La2SiO5 in P21/c, B substituting for Si, 1 in 4 | AM05 | net spin magnetic moment per cell 0.999 μB | largest atomic spin magnetic moment 0.505 μB
fergusonite TaYO4 in C2/c, Fe_Ta, 1 in 4 | r²SCAN | net spin magnetic moment per cell 3 μB | largest atomic spin magnetic moment 2.257 μB
alpha-Ta2SrO6, Na_Sr, 1 in 4 | LDA | net spin magnetic moment per cell 0.974 μB | largest atomic spin magnetic moment 0.123 μB
YAgS2 in P2/m, Hg substituting for Ag, 1 in 8 | r²SCAN (remark: doubtful) | net spin magnetic moment per cell 0.923 μB
Mn2SCl2 in C2/m, neutral S_Cl, 30-atom cell | r²SCAN | net spin magnetic moment per cell 1 μB | largest atomic spin magnetic moment 4.473 μB
Cd4BeSe5 in I-4, P_Se (next to 4 Cd), 1 in 15 | GGA-PBEsol (remark: doubtful) | net spin magnetic moment per cell 0.001 μB | largest atomic spin magnetic moment 0.000 μB
KFrCl2 in R-3m, neutral Li_i, 28-atom cell | SCAN (remark: doubtful: the moment doesn't fit the electron count, so bands are partly filled on this k-mesh) | net spin magnetic moment per cell 0.750 μB | largest atomic spin magnetic moment 0.028 μB
Fe5Al8 in I-43m, Cr substituting for Fe (13-fold site), 1 in 10 | GGA-PBEsol (remark: doubtful) | net spin magnetic moment per cell 14.44 μB
MoO3-II in P21/m, P substituting for Mo, 12.5% P | rVV10 | net spin magnetic moment per cell 1 μB | largest atomic spin magnetic moment 0.474 μB
Rb2FeSe2O6 in R-3m, neutral Fe-on-Se antisite, 44-atom cell | MS0 (remark: doubtful: the moment doesn't fit the electron count, so bands are partly filled on this k-mesh) | net spin magnetic moment per cell 21.08 μB | largest atomic spin magnetic moment 3.883 μB
PbIn2Br6 in R3, neutral Cu_i, 36-atom cell | GGA-PBEsol | net spin magnetic moment per cell 0.998 μB | largest atomic spin magnetic moment 0.310 μB
CoN2O2I in Pnma, S_N (site 1 of 2), 1 in 16 | r2SCAN+D3(BJ) | net spin magnetic moment per cell 1 μB | largest atomic spin magnetic moment 0.162 μB
AlCsCl4 in Pnma, S_Cl (site 1 of 3), 1 in 32 | MS1 | net spin magnetic moment per cell 1.006 μB | largest atomic spin magnetic moment 0.523 μB
Cr5S8 in C2/m, neutral N_i, 26-atom cell | HSE (remark: not the ground state; doubtful: the result may owe much to the strain of another method's geometry) | net spin magnetic moment per cell 27.01 μB
CrRbC2O6 in R-3, neutral V_Cr, 40-atom cell | PBEsol+SOC | net spin magnetic moment per cell 5.998 μB | largest atomic spin magnetic moment 2.184 μB | magnitude of the largest atomic orbital magnetic moment 0.047 μB
FeCaO2Cl in C2/m, neutral V_Fe, 30-atom cell | r2SCAN+rVV10 (remark: not the ground state) | net spin magnetic moment per cell 22 μB | largest atomic spin magnetic moment 3.710 μB
PtS2, Fe_Pt in a sheet, 25% Fe | LDA (VWN)+U | net spin magnetic moment per cell 2 μB | largest atomic spin magnetic moment 2.530 μB
Ni2Pd9Te in P4/mmm, neutral V_Pd (site 4 of 4), 24-atom cell | HSE (remark: doubtful) | net spin magnetic moment per cell 10.14 μB
powellite (MoCaO4), Lu_Ca, 25% Lu | r²SCAN | net spin magnetic moment per cell 1 μB | largest atomic spin magnetic moment 0.237 μB
CuSiO3 in Pmma, As_O (2-fold site), 1 in 24 | r2SCAN+rVV10 (remark: not the ground state) | net spin magnetic moment per cell 9 μB | largest atomic spin magnetic moment 0.795 μB
Fe2La in Fd-3m, neutral O_i, 24-atom cell | GGA-PBEsol (remark: doubtful) | net spin magnetic moment per cell 24.36 μB
chalcopyrite AgInSe2 in I-42d, V substituting for In, 1 in 8 | r²SCAN | net spin magnetic moment per cell 2 μB | largest atomic spin magnetic moment 1.882 μB
β-TiAl2O5, Ni_Al, 25% Ni | GGA-PBEsol | net spin magnetic moment per cell 1 μB | largest atomic spin magnetic moment 0.721 μB
Fe2Ba3O5Br2 in I213, N_O (4-fold site), 1 in 10 | mBEEF (remark: not the ground state) | net spin magnetic moment per cell 19 μB | largest atomic spin magnetic moment 4.022 μB